Computed values

We ran PBEsol on the (100) facet of TiFe3Co2 (Cmmm) (t_film = 8.0 Å) (remark: doubtful) and found that its density of states within about 0.2 eV of the Fermi energy is 0.917 states/eV per atom, its degree of spin polarisation around EF is -45.38 % and its maximum local spin moment is 2.694 μB.
When the (100) surface of LiYAlSi2 (Imm2) (8.1 Å film) is calculated with PBEsol (remark: doubtful), the density of states within about 0.2 eV of the Fermi energy is 0.316 states/eV per atom.